The Ru-C pair (Ru on Mo's site and interstitial C) in Mo (Im-3m) (108-site supercell) was studied in RPBE on rescaled r²SCAN geometries (remark: not checked against measurements; only an order of magnitude, with no vibrational entropy), where its equilibrium log₁₀[c_pair/(c1 c2)] in dilute solution at 100 °C (c1 and c2 for unpaired atoms, all concentrations per host atom) equals 6.0 and its equilibrium log₁₀[c_pair/(c1 c2)] in dilute solution at 400 °C (c1 and c2 for unpaired atoms, all concentrations per host atom) equals 3.5.